First-principles data

* clean α-Al2O3(0001), surface Al atom (bonded to 3 O, and to F of the adsorbate; 0.2 Å above the adsorbate-free surface's top heavy atom) beside intact adsorbed hexafluorobutadiene, coverage 0.73 × 10¹⁴ cm⁻²: r2SCAN ΔSCF on r2SCAN+rVV10 geometries (remark: its lab check passed, but had no case like this) Al 2p3/2 chemical shift referenced to the substrate's own Al 2p3/2 line 0.32 eV, Al 2p3/2 initial-state shift vs. the substrate line -0.12 eV, Al 2p3/2 core-level shift from the substrate line (final-state part only) 0.44 eV